Computed values

When Cr8N in Fm-3m is calculated with HSE06 (remark: without LO-TO splitting), the top zone-centre optical mode is 676 cm⁻¹.
We ran rVV10 on ZrSe2I2 in C2/m (remark: without LO-TO splitting) and found that its top zone-centre optical mode is 292 cm⁻¹.
We ran PBEsol on AlScN₂ in C2/m (remark: without LO-TO splitting) and found that its top zone-centre optical mode is 760 cm⁻¹.
When alpha-B (uniaxial strain ε = +0.75% along [112̄0]) is calculated with r2SCAN (remark: without LO-TO splitting), the top zone-centre optical mode is 1190 cm⁻¹.
When NiGa in Cmcm (in the NbGa lattice) is calculated with MACE-MPA-0 (machine-learned potential) (remark: without LO-TO splitting), the top zone-centre optical mode is 180 cm⁻¹.
We ran EAM (force field) on CuPt in P4/nmm (remark: without LO-TO splitting) and found that its top zone-centre optical mode is 247 cm⁻¹.
When B4CO4 in I-4 is calculated with HSE06 (remark: without LO-TO splitting), the top zone-centre optical mode is 1193 cm⁻¹.
We ran PBEsol on CdAl₄As₄S in R3m (remark: without LO-TO splitting) and found that its top zone-centre optical mode is 446 cm⁻¹.